Simulation summary

formula & space group & theory & remark & result \\
\hline
Dy$_{2}$NpN$_{4}$ & Pbam & r²SCAN shifted to the HSE06 gap & 4f levels left out & computed onset above band gap 0.69 eV; onset of direct absorption at 10 per μm 3.52 eV; direct absorption at 589 nm 0.00 per μm; efficiency of an ideal solar cell 0.5 μm thick by direct absorption 5.3 % \\
Zr$_{3}$Mn$_{2}$Au & P4/mmm & DFT (r2SCAN) & - & electrons per atom (filled shells, Zr 4d) 3.2; band centre from the Fermi level (filled shells, Zr 4d) -1.84 eV; electrons per atom (filled shells, Mn 3d) 5.5; band centre from the Fermi level (filled shells, Mn 3d) -2.86 eV; electrons per atom (filled shells, Au 5d) 9.6; band centre from the Fermi level (filled shells, Au 5d) -5.23 eV \\
Nb$_{4}$AuC$_{2}$As & P$\bar{6}$m2 & DFT (r2SCAN) & - & states at the Fermi level per eV per atom of its element (Nb 4d) 0.49; states at the Fermi level per eV per atom of its element (Au 5d) 0.15; states at the Fermi level per eV per atom of its element (C 2p) 0.057; states at the Fermi level per eV per atom of its element (As 4s) 0.013; states at the Fermi level per eV per atom of its element (As 4p) 0.15 \\
YTaO$_{2}$(TeO$_{3}$)$_{2}$ & Cmce & DFT (r2SCAN) & - & electrons per atom (filled shells, Y 4d) 1.1; band centre from the valence band top (filled shells, Y 4d) -3.68 eV; electrons per atom (filled shells, Ta 5d) 2.3; band centre from the valence band top (filled shells, Ta 5d) -3.99 eV; electrons per atom (filled shells, Te 5s) 1.4; band centre from the valence band top (filled shells, Te 5s) -8.51 eV \\
NaFe$_{2}$O$_{3}$ & P2$_{1}$/m & r²SCAN+U & - & density 4.78 g/cm³ \\
CaZnSn & P6$_{3}$mc & DFT (r2SCAN) & - & absorption of a small sphere in water (400 to 700 nm) 8.9 μm²/μm³; absorption of a small sphere in water (700 to 1350 nm) 1.3 μm²/μm³ \\
Ta$_{5}$Si$_{3}$N & P6$_{3}$/mcm & DFT (r2SCAN) & - & states at the Fermi level 0.33 per eV per atom \\
C$_{18}$H$_{20}$N$_{2}$S$_{2}$ & P$\bar{1}$ & r²SCAN+rVV10 & - & nearest neighbours (C–H) 1.08 Å; nearest neighbours (C–N) 1.27 Å; nearest neighbours (C–C) 1.39 Å; nearest neighbours (C–S) 1.77 Å \\